Computed values

At the r2SCAN meta-GGA level, SnSbO2Cl [Cmcm] shows a m_e* of 0.32 m₀.
According to DFT-LDA, YInSe2 [R3m] has a m_e* of 0.43 m₀.
At the r2SCAN meta-GGA level, MgCd3S2Se2 [R3m] shows a m_e* of 0.15 m₀.
According to HSEsol+SOC, KGeTe3 [P-1] has a m_e* of 0.57 m₀.